DFT results

When NaAg3HfS4 (space group P-43m) is calculated with MACE-MPA-0 (machine-learned potential), the volume is 26.1 Å³/atom.
We ran r2SCAN on monoclinic CrRh2Se4 (space group No. 12) (FM configuration) and found that its largest single-site spin moment (m_max) is 2.997 Bohr magnetons.
When BaZnGa2Al (space group I-4m2) is calculated with SOGGA, the volume is 21.1 Å³/atom.
When trigonal Zr5SSe9 (space group No. 156) is calculated with r²SCAN+rVV10, the volume is 25.3 Å³/atom.